Simulation summary

We ran DFT (PBEsol) on CsCl-type ZrCo and found that its spin moment of Zr is 0.02 μB and its spin moment of Co is 0.30 μB.